Calculations on ordered Mg$_{0.4}$Cd$_{0.6}$Se (No. 8) with DFT (r2SCAN) yield a ΔH$_f$ of -1.04 eV atom⁻¹.

With DFT (PBEsol), we obtain for C$_3$GeSn$_2$ (No. 156) a ΔH$_f$ of 0.69 eV atom⁻¹.

With DFT (r2SCAN), we obtain for AgLiMg$_2$ (No. 225) a ΔH$_f$ of -0.20 eV atom⁻¹.

With hybrid DFT (HSE06), we obtain for NaN3 (R-3m) a computed electronic band gap of 5.46 eV.

Calculations on GeP$_3$Pb$_2$W$_6$ (No. 35) with PET-OMAD-S (machine-learned potential) yield an arithmetic mean of the Voigt and Reuss shear moduli of 86.39 GPa, an aggregate Young's modulus Y (VRH) of 213.1 GPa, a highest zone-center phonon frequency of the computed cell of 367.7 cm^-1, an excess enthalpy over a mechanical mixture of P4mm W$_2$GeP and P4mm W$_2$PbP of 58.27 meV/atom, a Poisson's ratio (Hill) of 0.233 and an aggregate compressional wave velocity V$_P$ of 4.221 km/s.

Calculations on O$_4$Y$_2$Zn (No. 227) with hybrid DFT (HSE06) yield a ΔH$_f$ of -2.93 eV atom⁻¹.

Calculations on Al$_3$Au$_2$Sr (No. 191) with DFT (r2SCAN) yield a cell length a of 5.673 Å, a unit cell dimension c of 4.292 Å, a crystal density of 7.807 g/cm³, a mean distance to the closest neighbouring atom of 2.796 Å and an average nearest-neighbor distance around Au (CN = 6) of 2.700 Å.

Calculations on ordered Ge$_{0.625}$Si$_{0.375}$ (No. 6) with DFT (PBEsol) yield a frequency of the lowest Γ-point optical mode (negative values denote imaginary frequencies) of 55.43 cm^-1.

Calculations on Ag$_2$GeHgS$_2$Te$_2$ (No. 5) (uniaxial strain ε = -4.5% along [010]) with MACE-MPA-0 (machine-learned potential) yield a frequency of the lowest Γ-point optical mode (negative values denote imaginary frequencies) of 24.59 cm^-1.

With DD-r2SCANH, we obtain for B$_3$Ca$_5$FO$_9$ (No. 8) (uniaxial strain ε = -0.75% along [010]) a computed electronic band gap of 8.06 eV.

Calculations on InO$_2$Pd (No. 194) with DFT (r2SCAN) yield a mean density of states in a window of roughly ±0.2 eV centred on E$_F$ of 0.134 states/eV per atom.

With DFT (r2SCAN), we obtain for Cs2Li3H5 (C2/m) a mean first-shell distance ⟨R⟩ for the Li site of 2.158 Å.

With SevenNet-l3i5 (machine-learned potential), we obtain for AuCa$_2$NZn (No. 123) a bulk modulus B of 61 GPa.

Calculations on SnTi$_3$Zn$_2$ (No. 123) with optB88-vdW yield a V/N of 16.8 A^3/atom.

With r2SCAN+D3(BJ), we obtain for MgO$_6$SnY$_2$ (No. 148) (remark: without LO-TO splitting) a highest Γ-point phonon frequency of 687 cm^-1.

With r2SCAN+rVV10, we obtain for K$_2$NiO$_2$Sr$_2$Te$_2$ (No. 139) (remark: not the ground state) a magnetic moment of 0.22 μB/atom.